In$_8$Ga$_4$Sb$_5$P$_7$ (C2) by PBEsol => formation energy referenced to the P-4m2 phases of In$_2$GaP$_3$ and In$_2$GaSb$_3$ 44.87 meV per atom